Simulation summary

Task: estimate the DFT-r2SCAN result for YSc5Zn6 in Immm.
Answer: formation energy -0.39 eV per atom

Task: estimate the DFT-r2SCAN result for rhombohedral MgPt6Al8 in R-3.
Answer: formation energy -1.05 eV per atom

Q: What does DFT-r2SCAN give for K2NpO4(O2) in C2/m?
A: The formation energy is -2.01 eV per atom.

Task: estimate the DFT-r2SCAN result for orthorhombic TiCuZn6 in Amm2.
Answer: formation energy -0.09 eV per atom